At the HSE06 hybrid DFT level, CsAtF [I4/mmm] shows a computed band gap of 2.15 eV.
According to r2SCAN meta-GGA, EuMgHF₃ [Cmc2₁] has a volume of 13.3 Å³/atom.
According to r2SCAN meta-GGA, LuRu₂In [Fm-3m] (remark: the magnetic order is undecided) has a magnetic moment of 0.13 μB/atom.
According to r2SCAN meta-GGA, Na₂SO₃ (sodium sulfite) [P-3] has a density of 2.69 g/cm³, an energy above competing phases of 69 meV/atom and a cohesive energy of 4.08 eV/atom. Experiment gives Na2SO3 (P-3) a density of 2.633 g/cm³ (given as specific gravity) and a cohesive energy of 2364 kJ/mol (enthalpy of atomisation at 298.15 K).